Crystal & Symmetry & System & Functional & Remark & Result \\
\hline
Co$_3$Ga$_2$SnGe & C2/c, No. 15 & FM & HSE12s & - & net moment 0.71 μB/atom \\
CuPtO3 & Cmmm & - & r²SCAN & doubtful: two programs disagree under PBEsol & energy of formation -0.67 eV/atom \\
ScInGaAlO$_6$ & R3, No. 146 & - & GGA-PBEsol & - & energy of formation -2.51 eV/atom \\
Co$_6$AgCu & C2/m, No. 12 & - & EAM (force field) & - & lowest optical phonon at the zone centre (negative if imaginary) 95.88 cm⁻¹ \\
cesium hexachloroniobate(V) (CsNbCl$_6$) & F$\bar{4}$3m, No. 216 & - & RS-DDH & - & computed band gap 5.29 eV \\
Fe$_3$MnCo$_2$Ni$_6$ & Pm, No. 6 & - & PET-OMat-S (machine-learned potential) & - & energy of formation -0.03 eV/atom \\
Zr$_2$TiCo$_2$Si$_3$ & Cmc2$_1$, No. 36 & - & HISS & - & computed band gap 0.00 eV \\
cupric oxide (CuO) & P4$_2$/mmc, No. 131 & +0.75% biaxial strain parallel to (110) & r²SCAN-L & - & computed band gap 0.00 eV \\
Cd3MgS2Te2 & Pmm2 & +1.6% biaxial strain in the (100) plane & r²SCAN & - & volume 29.9 Å³/atom \\
MgCdZn2O4 & R3m & - & r²SCAN & - & hole mass (harmonic mean over directions) 0.653 m_e \\
ZnMoCl$_6$ & R$\bar{3}$, No. 148 & - & r²SCAN & - & energy of formation -1.12 eV/atom \\
Pt$_2$CuZn & Cmmm, No. 65 & - & PET-OMAD-S (machine-learned potential) & - & shear modulus (Hill average) 61.62 GPa; Young's modulus (Hill average) 167.1 GPa; energy relative to the I4/mmm structure 6.85 meV/atom; Poisson's ratio (Hill average) 0.356; longitudinal speed of sound in a polycrystal 4.164 km/s; transverse speed of sound in a polycrystal 1.969 km/s \\
CrP$_2$Se$_6$ & R3, No. 146 & - & GAM & - & net moment 0.22 μB/atom \\
NaBaCdSb & P4/nmm, No. 129 & - & GGA-PBEsol & - & lattice constant a 5.533 Å; lattice constant c 8.187 Å; density 5.228 g/cm³; mean distance to the nearest neighbour 3.397 Å \\
BAlN2 & Pca21 & +3% biaxial strain in the (001) plane & LDA & - & computed smallest direct gap 3.991 eV \\
silver niobate (AgNbO$_3$) & C2/m, No. 12 & - & PBE0 & - & onset of strong absorption (10 per μm) 4.820 eV; reflectance at 589 nm 13.80 %; refractive index at 589 nm 2.182; extinction coefficient at 589 nm 0.000; refractive index at 193 nm 2.450; extinction coefficient at 193 nm 1.005 \\
NbPtSe2Te2 & P-3m1 & - & r²SCAN+rVV10 & - & energy of formation -0.48 eV/atom \\
MgAuP & P6$_3$/mmc, No. 194 & - & GGA-PBEsol & - & volume 17.9 Å³/atom \\
CdClI & C2/m, No. 12 & - & rev-vdW-DF2 & - & lattice constant a 13.95 Å; lattice constant b 4.129 Å; lattice constant c 6.883 Å; density 4.969 g/cm³; mean distance to the nearest neighbour 2.744 Å; β of the conventional cell 112.1 ° \\
TiVB6 & Cm & - & MACE-MPA-0 (machine-learned potential) & - & shear modulus (Hill average) 198.9 GPa; Young's modulus (Hill average) 480.7 GPa; Poisson's ratio (Hill average) 0.208; longitudinal speed of sound in a polycrystal 11.40 km/s; transverse speed of sound in a polycrystal 6.922 km/s; elastic Debye temperature 1130 K \\
CsO$_2$Cl & Cmcm, No. 63 & - & GGA-PBEsol & - & computed smallest direct gap 2.585 eV \\
HfPtSi & P$\bar{6}$2m, No. 189 & - & r²SCAN & - & elastic constant C44 98.35 GPa; Poisson's ratio (Hill average) 0.313; longitudinal speed of sound in a polycrystal 4.780 km/s; transverse speed of sound in a polycrystal 2.493 km/s; elastic Debye temperature 329.2 K \\
Ti$_2$MnFe & Pm$\bar{3}$m, No. 221 & - & GGA-PBEsol & - & bulk modulus 199 GPa \\
VMoB$_2$ & Amm2, No. 38 & - & GGA-PBEsol & - & volume 9.5 Å³/atom \\